Simulation summary

Crystal & Symmetry & Theory & Result & experiment \\
\hline
Bi & P6/mmm & r2SCAN+rVV10 & ρ 10.64 g/cm³; formation energy with respect to competing phases 98 meV per atom; cohesive energy 2.43 eV per atom; electronic DOS g(E$_{F}$) 0.55 per eV per atom & Bi (R-3m): density = 9.78 g/cm³ (printed as specific gravity); Bi (rhombohedral, R-3m): cohesive energy = 2.18 eV per atom \\
HfPtGe (hafnium platinum germanide) & Pnma & r2SCAN meta-GGA & magnetic moment per atom 0.00 Bohr magnetons per atom & - \\
MgSiO$_{3}$ & C2/m & r2SCAN meta-GGA & ρ 3.34 g/cm³; formation energy with respect to competing phases 42 meV per atom; cohesive energy 6.01 eV per atom & MgSiO3 (orthoenstatite, Pbca): density = 3.209 g/cm³ \\
Ga$_{2}$TiS$_{5}$ (gallium titanium sulfide) & P2/c & r2SCAN+rVV10 & ρ 3.47 g/cm³; formation energy with respect to competing phases 53 meV per atom; cohesive energy 4.32 eV per atom; electronic DOS g(E$_{F}$) 0.12 per eV per atom & - \\
K$_{2}$RuTaO$_{6}$ (potassium ruthenium tantalum oxide) & Cmmm & r2SCAN meta-GGA & formation energy -2.15 eV per atom & - \\
Se$_{4}$Br$_{2}$ & C2 & r2SCAN+rVV10 & rigidity modulus 8 GPa; Young's modulus of elasticity 19 GPa & - \\
Zn$_{3}$CdSi$_{4}$As$_{8}$ & P$\bar{4}$ & HSE06 hybrid DFT & magnetic moment per atom 0.00 Bohr magnetons per atom & - \\
Sr3PbO & P63/mmc & r2SCAN meta-GGA & magnetic moment per atom 0.00 Bohr magnetons per atom & - \\